Computed values

gas-phase reaction TaEtCl4 → TaEtCl3 + Cl / a collision-limit estimate on ωB97M-V//PBE0-D3(BJ) (remark: not checked against measurements) / log10 of an upper bound on the high-pressure rate constant in s⁻¹ (200 °C): -23.0 / log10 of an upper bound on the high-pressure rate constant in s⁻¹ (300 °C): -16.0 / log10 of an upper bound on the high-pressure rate constant in s⁻¹ (400 °C): -11.0
gas-phase dissociation SiH2(NMe2) → SiH(NMe2) + H / r2SCAN-D4//ωB97X-D3(BJ) (remark: not checked against measurements) / bond dissociation energy at 0 K: 2.35 eV
gas-phase electron-impact dissociative ionization e + TeOF3 → TeOF2⁺ + F + 2e / r2SCAN-D4//ωB97X-D3(BJ) (remark: not checked against measurements) / thermochemical threshold energy at 0 K: 13.04 eV
an adatom of Si on free-standing monolayer 2H-MoTe2 / dielectric-dependent range-separated hybrid r2SCAN (remark: the defect holds the carrier little better than the perfect sheet does; the same atoms are lower as another defect; a charge is only barely stable; such values missed their lab check) / transition level above valence band (0/-1): 1.80 eV / transition level below conduction band (0/-1): 0.11 eV / transition level relative to the vacuum level (0/-1): -3.60 eV / transition level above valence band (-1/-2): 2.09 eV / transition level below conduction band (-1/-2): -0.19 eV / transition level relative to the vacuum level (-1/-2): -3.31 eV
aqueous Ga(OH)2(H2O)-NH2, before any attack on the bond shown by the dash, its lowest tautomer has a proton moved / ωB97M-V/SMD//B3LYP-D4 / Ga-N Wiberg bond order (bond to the leaving group): 0.44 / intrinsic atomic orbital charge on the central Ga: 1.38 e / intrinsic atomic orbital charge on the leaving N: -0.79 e / HOMO energy: -10.715 eV / LUMO energy (may be a diffuse state): 0.479 eV
SiHMe3 adsorbed on Si(111), with one H on each top Si atom, undissociated, 0.87 molecules/nm² / ωB97M-V//r2SCAN+rVV10 (remark: not checked against measurements) / adsorption energy (negative if bound): -0.32 eV
Hf0.5Zr0.5O2 (orthorhombic, (100) orientation) on SiO2 (amorphous), O atom (bonded to 1 Si at 1.69 Å, 1 Zr at 2.17 Å and 1 Hf at 2.24 Å; 3.7 Å from the defect's centre; 1.2 Å into the orthorhombic Hf0.5Zr0.5O2 from the interface) at an O vacancy (charge +2; 2.1 Å into the amorphous SiO2 from the interface) in a stack / HSE06 ΔSCF (remark: atoms' shifts narrowly missed their lab check; one small model of the interface; the alloy is an ordered stand-in; includes a wider rearrangement of the stack) / core-level O 1s binding-energy shift (relative to the mean line inside the orthorhombic Hf0.5Zr0.5O2 without the defect): 1.23 eV
MoO2(CH3)Br + H → MoO2Br + CH4 reaction with all species adsorbed on Mo(110) / r2SCAN+rVV10//rev-vdW-DF2 (remark: this method puts whole depositions too far uphill) / reaction energy (each species adsorbed separately): 0.67 eV
gaseous TaS2, name: tantalum disulfide / r2SCAN-D4//ωB97X-D3(BJ) (remark: not checked against measurements) / vertical ionization energy: 8.40 eV / adiabatic ionization energy: 8.36 eV / vertical electron affinity: 2.21 eV / adiabatic electron affinity: 2.27 eV / anion vertical detachment energy: 2.48 eV
two-atom system of uncharged F and I in free space, positive sign corresponds to δ+ on I, lowest electronic state obtained / scalar-relativistic r2SCAN / dipole moment (1.1 Å apart): -2.70 D / dipole moment (1.2 Å apart): -2.19 D / dipole moment (1.3 Å apart): -1.62 D / dipole moment (1.4 Å apart): -1.01 D / dipole moment (1.5 Å apart): -0.40 D / dipole moment (1.6 Å apart): 0.18 D
polar orthorhombic HfO2 (space group Pca2_1) with 3.12% of the cations replaced by In and 3.12% by Nb, fully relaxed, one Hf30InNbO64 special quasirandom structure (SQS), single-domain, x_1 along the long axis and x_3 along P, with P referenced to fluorite / r2SCAN+rVV10 (remark: not checked against measurements) / piezoelectric constant e33: -1.40 C/m² / piezoelectric constant e31: -1.73 C/m² / piezoelectric constant e32: -1.48 C/m² / piezoelectric constant e15: -0.25 C/m² / piezoelectric constant e24: 0.65 C/m²
gas-phase electron-impact dissociative ionization e + BO2 → BO⁺ + O + 2e / B2GP-PLYP-D3(BJ)//ωB97X-D3(BJ) (remark: not checked against measurements) / thermochemical threshold energy at 0 K: 18.46 eV
hexagonal Hf-Pt-Al compound Hf6PtAl2 [P-62m], relaxed using the r2SCAN functional / hybrid DFT (HSE06) / product ρλ of resistivity and mean free path (constant mean free path, along a): 58.6 ×10⁻¹⁶ Ω m² / product ρλ of resistivity and mean free path (constant mean free path, along c): 5.94 ×10⁻¹⁶ Ω m² / product ρλ of resistivity and mean free path (constant mean free path, from the conductivity's mean over directions): 14.8 ×10⁻¹⁶ Ω m²
the gas-phase dissociation Pt(C2H4)(CO)2 → Pt(C2H4)(CO) + CO / B2GP-PLYP-D3(BJ)//ωB97X-D3(BJ) (remark: not checked against measurements) / bond dissociation energy at 0 K: 1.41 eV
substitutional Hf impurity at a lattice site 2.1 Å beneath the (0001) surface of Ru / RPBE on rescaled rev-vdW-DF2 geometries (remark: the same calculation in rev-vdW-DF2 missed its lab check on pure metals) / substitution energy (Hf taken from solid Hf, Ru returned to solid Ru): -0.96 eV / segregation energy (from the like site 4.2 Å deep, negative if this site is favored): -0.46 eV
surface decomposition of WCl2* to WCl* + Cl* on the Si termination of tetragonal-phase WSi2(112) / harmonic transition-state theory on RPBE//rev-vdW-DF2 / log10 of the forward rate constant in s⁻¹ (200 °C): 12.8 / log10 of the forward rate constant in s⁻¹ (300 °C): 12.7 / log10 of the forward rate constant in s⁻¹ (400 °C): 12.7 / log10 of the backward rate constant in s⁻¹ (300 °C, per site at unit coverages): 7.6
two-atom system of uncharged Ge and Zr in free space, lowest state found, classical two-body scattering using the repulsive portion of V(R), COM collision energy / scalar-relativistic CCSD(T) (remark: not checked against measurements; less sure, as one determinant describes the pair poorly) / momentum-transfer cross section (at 100 eV): 4.41 Å² / momentum-transfer cross section (at 300 eV): 2.70 Å² / momentum-transfer cross section (at 1000 eV): 1.45 Å² / momentum-transfer cross section (at 3000 eV): 0.775 Å²
the gas-phase dissociative ionization e⁻ + HfCl(NH2)3 → HfCl(NH2)2⁺ + NH2 + 2 e⁻ / ωB97M-V//ωB97X-D3(BJ) (remark: not checked against measurements) / thermochemical threshold energy at 0 K: 11.07 eV
clean TiN(100) surface, reaction SiMe2(tBu)(NMe2) → C8H20NSi* + H* (by C-H scission, on the surface's metal atoms; SiMe2(tBu)(NMe2) = (tert-butyl)(dimethylamino)dimethylsilane), 1.16 nm² of surface per supercell / optB88-vdW//r2SCAN+rVV10 (remark: r2SCAN+rVV10 missed its lab check on barriers) / activation barrier (from the adsorbed state): 1.83 eV / transition-state energy (relative to the separated reactants): 0.77 eV
4H-SiC(0001) slab with every top-layer silicon atom terminated by one OH group, MoCl5 adsorbed, 0.98 nm² of surface per supercell / r2SCAN+rVV10 (remark: not checked against measurements; on the hexagonally stacked one of this polytype's two terraces) / molecular adsorption energy (negative if bound): -0.49 eV
SiO2/Si(001) (model 2), Si atom (bonded to 1 H at 1.71 Å and 4 Si at 2.33 to 2.51 Å; bonded to the added H; 8.1 Å into the Si from the interface) at interstitial H (charge -1; 9.1 Å into the Si from the interface) in a stack / r2SCAN ΔSCF on HSE06 geometries (remark: atoms' shifts narrowly missed their lab check; one small model of the interface; the frozen core made Si's shifts 12% too large in test molecules) / core-level Si 2p binding-energy shift (relative to the same atom without the defect): -0.46 eV
the gas-phase dissociative ionization e⁻ + RuMeCl → RuMe⁺ + Cl + 2 e⁻ / B2GP-PLYP-D3(BJ)//ωB97X-D3(BJ) (remark: not checked against measurements; a ground state's spin is unsure) / thermochemical threshold energy at 0 K: 11.06 eV
gas-phase dissociative electron attachment e⁻ + GaMe2(nPr) → GaMe2 + nPr⁻ / CCSD(T)//ωB97X-D3(BJ) (remark: not checked against measurements) / thermochemical threshold energy at 0 K: 3.16 eV
zinc-blende indium arsenide, Sc incorporated on the In sublattice, using elemental reference phases for the atomic chemical potentials / r2SCAN+rVV10 with HSE06 band edges (remark: not checked against measurements) / formation energy with Fermi level in mid gap: -1.22 eV / most stable charge with Fermi level in mid gap: 0.00 e
reaction [Al(H2O)6]³⁺ + C2O4²⁻ ⇌ [Al(C2O4)(H2O)4]⁺ + 2 H2O in aqueous solution, ligand, in any protonation state: oxalate / LC-ωPBE-D3(BJ)/SMD//B3LYP-D4 with no outer waters (remark: the same calculation in ωB97M-V/SMD missed its lab check; the method's mean absolute error on like measurements is 8.8 log units) / log10 of the binding constant at 25 °C: 24.0
Si3Ge (P-4m2) with Bi on 2.08% of the Si sites (7.5×10²⁰ cm⁻³), ordered alloy, periodic array of neutral dopants, site beside 2 Si and 2 Ge, at the undoped r2SCAN lattice, site symmetry mm2, no spin-orbit coupling / TASK on r2SCAN geometries (remark: the same calculation in HSE06 missed its lab check; another form is close in energy, and other methods may prefer it) / theoretical change in the band gap on doping (between the host-like band edges): -0.021 eV
monoclinic HfO2 [P21/c], B on Hf's site, charge 0, C1 symmetry / DFT (r2SCAN) / mean distance from B to 3 O neighbours (for the defect's B): 1.381 Å / net spin moment: 1 μB
Al(CH3CH(CH3)O)I2 adsorbed on Al-terminated Al3Ti(110) / rev-vdW-DF2 / shortest bond from adsorbate Al to surface Ti: 2.70 Å / shortest bond from adsorbate Al to surface Al: 2.79 Å / shortest bond from adsorbate O to surface Al: 1.88 Å / shortest bond from adsorbate I to surface Al: 2.86 Å / C-C bond length within the adsorbate: 1.52 Å / Al-O bond length within the adsorbate: 1.86 Å
wurtzite aluminum nitride, Cl incorporated on the N sublattice, charge -1, spin 1/2, about Cs symmetry, nucleus: Al with 3 N at 1.88 to 1.97 Å and 1 Cl at 2.36 Å, 2.94 Å from the atom with the most spin, mean of 2 alike / PBEsol on HSE06 geometries (remark: the isotropic part lacks core polarization) / isotropic ²⁷Al hyperfine coupling a: 215 MHz / axial ²⁷Al hyperfine coupling b (A∥ = a + 2b): 14.3 MHz
SiH3OCH(CH2N(CH3)2)(CH3)/δ-Ni2Si(100) (Ni-terminated, cell axes b < a < c) / RPBE//rev-vdW-DF2 (remark: the same calculation in rev-vdW-DF2 missed its lab check on binding energies; some starts fell apart, so it may be short-lived) / harmonic free energy of adsorption at 10 Pa (200 °C): 0.03 eV / harmonic free energy of adsorption at 10 Pa (300 °C): 0.34 eV / harmonic free energy of adsorption at 10 Pa (400 °C): 0.65 eV
two-atom system of uncharged Y and Cs in free space, lowest-energy state found, ratio of the interatomic potential to the unscreened nuclear repulsion / scalar-relativistic r2SCAN (remark: not checked against measurements) / screening function (1.4 Å apart): 0.00306 / screening function (1.5 Å apart): 0.00232 / screening function (1.6 Å apart): 0.00176 / screening function (1.8 Å apart): 0.00101 / screening function (2 Å apart): 0.000567 / screening function (2.2 Å apart): 0.000302
SiO2(101) (α-cristobalite, single SiOH: 4.9 nm⁻²), O atom (in C10H25HfN2O; bonded to C and Hf; accepting an H bond from O) of the adsorbed product of the step O-Hf(NEtMe)3* + tBuOH → O-Hf(NEtMe)2(OtBu)* + HNEtMe (earlier: Hf(NEtMe)4 binds at O-H and loses NEtMe as HNEtMe), adsorbate coverage of 0.61 per nm² / r2SCAN+rVV10 (remark: the product may have lower forms) / bond length O-C: 1.44 Å / bond length O-Hf: 2.00 Å / hydrogen-bond length from H to its acceptor (accepted from O): 1.68 Å / height above the adsorbate-free surface's top heavy atom: 1.4 Å